Simulation summary

| formula | symmetry | functional | remark | result |
|---|---|---|---|---|
| cubic NbNaO3 | Pm-3m | HSE06 | without LO-TO splitting | highest zone-center phonon 536 cm⁻¹ |
| trigonal CaBa2S3 | P-3m1 | PBEsol | - | calculated band gap 1.93 eV |
| CaMn2P2 | I4/mmm | TM | - | calculated band gap 0.00 eV |
| monoclinic ZrPbSi2O7 | C2 | HSE06 | doubtful | hole mass (harmonic mean over directions) 1.733 m_e |